triclinic InAl2B2As5 in P1, #1 (P1 atomic arrangement with 50% mixed pairs) was studied in r2SCAN, where its heat of formation equals -0.17 eV per atom.